Computed values

## non-crystalline InGaZnO$_{4}$ formed by cooling at 3 kelvin per picosecond, In atom (neighbours O at 2.07, 2.15, 2.18, 2.19, 2.22 and 2.24 Å; nearest metal Zn at 3.02 Å; 3.31 Å from the defect) at an O vacancy with one H 4.1 Å away (charge 0; as H on metal; the missing O was bonded to 1 In, 1 Ga and 1 Zn; the metals nearest to the vacant site are In at 2.2 Å, Zn at 2.3 Å, In at 2.5 Å, Zn at 2.5 Å and Zn at 3.2 Å)
LAK on r2SCAN geometries results
remark: not checked against measurements; a learned potential made the glass; the structure isn't a minimum in HSE06; it may ionize in a larger cell; the isotropic part lacks core polarization; this form is never the stable one in HSE06
isotropic ¹¹⁵In hyperfine coupling: 138 MHz
principal ¹¹⁵In hyperfine value (smallest in size): 135 MHz
principal ¹¹⁵In hyperfine value (middle in size): 135 MHz
principal ¹¹⁵In hyperfine value (largest in size): 143 MHz